Computed values

rhombohedral CaTiSe2 (10-14) (R-3m), slab: large by DFT-r2SCAN -> adsorption energy of H by r2SCAN 0.21 eV, adsorption energy of N by r2SCAN 0.70 eV, adsorption energy of H less that of N by r2SCAN -0.495 eV
monoclinic Hf2Cr2C3 (31-1) (C2/m) by DFT-r2SCAN -> adsorption energy of H by r2SCAN -1.048 eV
stannite Cu2CdGeTe4 (102), slab: large by DFT-r2SCAN -> adsorption energy of H by r2SCAN -0.44 eV, adsorption energy of S by r2SCAN 0.30 eV, adsorption energy of H less that of S by r2SCAN -0.74 eV
rock-salt NbC (Fm-3m), (100) surface, slab: large by DFT-r2SCAN -> adsorption energy of H by r2SCAN 0.275 eV
Ti2C (Fd-3m), (100) surface by DFT-r2SCAN -> adsorption energy of H by r2SCAN -1.106 eV
pyrochlore Ca2Ir2O7 (111) by DFT-r2SCAN -> adsorption energy of H by r2SCAN -3.066 eV, adsorption energy of CO by r2SCAN -3.84 eV, adsorption energy of H less that of CO by r2SCAN 0.77 eV
orthorhombic Ni3O4 (201) (Cmmm), slab: large by DFT-r2SCAN -> adsorption energy of H by r2SCAN -1.54 eV, adsorption energy of CH3 by r2SCAN -0.30 eV, adsorption energy of H less that of CH3 by r2SCAN -1.23 eV
hexagonal FeNb4Se8 (0001) (P6_3/mmc) by DFT-r2SCAN -> adsorption energy of H by r2SCAN -0.07 eV, adsorption energy of OH by r2SCAN -0.942 eV, adsorption energy of H less that of OH by r2SCAN 0.87 eV
Rh3Ge7 (Im-3m) by DFT-r2SCAN -> adsorption energy of H by r2SCAN -0.139 eV, adsorption energy of CO by r2SCAN -1.33 eV, adsorption energy of H less that of CO by r2SCAN 1.19 eV
Fe9Co7 (Pm-3m), (110) surface by DFT-r2SCAN -> adsorption energy of H by r2SCAN -0.66 eV, adsorption energy of S by r2SCAN -2.51 eV, adsorption energy of H less that of S by r2SCAN 1.86 eV
triclinic Ni7PdSi8 (-111) (P-1) by DFT-r2SCAN -> adsorption energy of H by r2SCAN -0.632 eV, adsorption energy of CO by r2SCAN -1.47 eV, adsorption energy of H less that of CO by r2SCAN 0.84 eV
NaCl-type PaN (100) by DFT-r2SCAN -> adsorption energy of H by r2SCAN -0.43 eV, adsorption energy of S by r2SCAN -2.55 eV, adsorption energy of H less that of S by r2SCAN 2.12 eV
cubic Ti4As3 (I-43d) by DFT-r2SCAN (remark: −0.78 eV on another face) -> adsorption energy of H by r2SCAN -1.017 eV
tetragonal Ta5GaSn2 (110) (I4/mcm) by DFT-r2SCAN -> adsorption energy of H by r2SCAN -1.211 eV
orthorhombic Ba2Pd3 (010) (Cmce) by DFT-r2SCAN -> adsorption energy of H by r2SCAN -0.55 eV, adsorption energy of O by r2SCAN -1.73 eV, adsorption energy of H less that of O by r2SCAN 1.18 eV
monoclinic Zr2NiGe (100) (P2_1/m) by DFT-r2SCAN -> adsorption energy of H by r2SCAN -0.86 eV
orthorhombic Zr3GaO (130) (Cmcm) by DFT-r2SCAN -> adsorption energy of H by r2SCAN -1.41 eV
tau-Co20Al3B6 (111) by DFT-r2SCAN -> adsorption energy of H by r2SCAN -0.54 eV, adsorption energy of CH3 by r2SCAN 0.39 eV, adsorption energy of H less that of CH3 by r2SCAN -0.93 eV
CrB4 (Pnnm), (101) surface by DFT-r2SCAN -> adsorption energy of H by r2SCAN -0.71 eV, adsorption energy of Cl by r2SCAN -1.10 eV, adsorption energy of H less that of Cl by r2SCAN 0.38 eV
tetragonal MnFe2Co3 (001) (P4/mmm) by DFT-r2SCAN -> adsorption energy of H by r2SCAN -0.52 eV, adsorption energy of S by r2SCAN -3.09 eV, adsorption energy of H less that of S by r2SCAN 2.57 eV
ErCuAs2 (P4/nmm), (102) surface by DFT-r2SCAN -> adsorption energy of H by r2SCAN -0.33 eV, adsorption energy of Cl by r2SCAN -2.49 eV, adsorption energy of H less that of Cl by r2SCAN 2.16 eV
rhombohedral Na2Pt3Sb (0001) (R-3m) by DFT-r2SCAN -> adsorption energy of H by r2SCAN -0.397 eV, adsorption energy of CO by r2SCAN -1.74 eV, adsorption energy of H less that of CO by r2SCAN 1.35 eV
cubic TaMn3 (110) (Fm-3m), slab: large by DFT-r2SCAN -> adsorption energy of H by r2SCAN -0.752 eV, adsorption energy of CO by r2SCAN -2.18 eV, adsorption energy of H less that of CO by r2SCAN 1.43 eV
cubic Cu6GaO8 (111) (Fm-3m) by DFT-r2SCAN -> adsorption energy of H by r2SCAN -1.77 eV, adsorption energy of CH3 by r2SCAN -0.47 eV, adsorption energy of H less that of CH3 by r2SCAN -1.30 eV